{"formula": "reaction Rh(Me-amd)(CO)2* → Rh(Me-amd)(CO)* + CO* on Rh(111) precovered with 7.6 CO per nm²", "case": "1.57 nm² cell, Me-amd: N,N'-dimethylacetamidinate", "xc": "harmonic transition-state theory on rev-vdW-DF2", "remark": "this method missed its lab check on clean surfaces' barriers; any barrier to entering the layer is left out; may be too fast, as any rise to the separated fragments isn't counted", "log10 of the reactive uptake coefficient at 300 °C, excluding site blocking by the layer": 0.0}
{"formula": "reaction Ru(EtCp)(dmpd)* → Ru(dmpd)* + (EtCp)* on Ru(10-15) precovered with 5.9 CO per nm²", "case": "1.69 nm² cell, dmpd: 2,4-dimethylpentadienyl", "xc": "harmonic transition-state theory on optB88-vdW//rev-vdW-DF2", "remark": "the same calculation in rev-vdW-DF2 missed its lab check on clean surfaces' barriers; any barrier to entering the layer is left out; no saddle was found on the path; may be too fast, as any rise to the separated fragments isn't counted", "log10 of the reactive uptake coefficient at 300 °C, excluding site blocking by the layer": 0.0}
{"formula": "I loss from SiH₂I₂* to give SiH₂I* and I* on the Si-terminated (112) facet of tetragonal-phase MoSi₂ already carrying 8.1 Cl adatoms per nm²", "case": "1.24 nm² cell", "xc": "harmonic transition-state theory on optB88-vdW//rev-vdW-DF2", "remark": "the same calculation in rev-vdW-DF2 missed its lab check on clean surfaces' barriers; the layer has a lower arrangement that the search missed; the surface itself rearranges; the layer rearranges into a higher form than its reference, and a lower one may exist; may include a further rebuilding of the surface; the barrier may be too low, as DFT didn't follow the whole path", "log10 of the reactive uptake coefficient at 300 °C, excluding site blocking by the layer": -19.1}
{"formula": "SiH₃N(CH₃)₂* → N(CH₃)₂* + SiH₃* on Cp-precovered (1.9 nm⁻²) Co/Si-terminated CoSi(100)", "case": "1.56 nm² cell", "xc": "harmonic transition-state theory on optB88-vdW//rev-vdW-DF2", "remark": "the same calculation in rev-vdW-DF2 missed its lab check on clean surfaces' barriers; may be too fast, as any rise to the separated fragments isn't counted", "log10 of the reactive uptake coefficient at 300 °C, excluding site blocking by the layer": 0.0}
{"formula": "HCOOH* → COOH* + H* on Mo(110) precovered with 3.6 PF₃/nm²", "case": "1.12 nm² cell", "xc": "harmonic transition-state theory on optB88-vdW//rev-vdW-DF2", "remark": "the same calculation in rev-vdW-DF2 missed its lab check on clean surfaces' barriers; any barrier to entering the layer is left out", "log10 of the reactive uptake coefficient at 300 °C, excluding site blocking by the layer": 0.0}
{"formula": "reaction EtCpH* → (EtCp)* + H* on Si-terminated NiSi2(111) precovered with 13.0 Si per nm²", "case": "1.15 nm² cell, EtCpH: 1-ethylcyclopentadiene", "xc": "harmonic transition-state theory on r2SCAN+rVV10//rev-vdW-DF2", "remark": "the same calculation in rev-vdW-DF2 missed its lab check on clean surfaces' barriers; the barrier may be too high, as the path starts above the reactants' lowest state; the surface itself rearranges", "log10 of the reaction probability per gas-surface collision at 300 °C": -2.3}
{"formula": "dissociation of adsorbed Ir(CH₂CHCH₂)₃ into adsorbed Ir(CH₂CHCH₂)₂(CH₂CHCH) and H on H-precovered Ir(211) (5.5 H atoms per nm²)", "case": "1.82 nm² cell", "xc": "harmonic transition-state theory on RPBE//rev-vdW-DF2", "remark": "the barrier may be too high, as the path starts above the reactants' lowest state; any barrier to entering the layer is left out; may be too fast, as any rise to the separated fragments isn't counted", "log10 of the reactive uptake coefficient at 300 °C, excluding site blocking by the layer": -4.1}
{"formula": "the reaction NiCp2* → Ni(Cp)* + (Cp)* on Ni/Si-terminated NiSi(111) precovered with 3.9 I per nm²", "case": "1.54 nm² cell", "xc": "harmonic transition-state theory on rev-vdW-DF2", "remark": "this method missed its lab check on clean surfaces' barriers; the layer rearranges into a higher form than its reference, and a lower one may exist; any barrier to entering the layer is left out; DFT didn't follow the whole path; may be too fast, as any rise to the separated fragments isn't counted", "log10 of the reactive uptake coefficient at 300 °C, excluding site blocking by the layer": -4.3}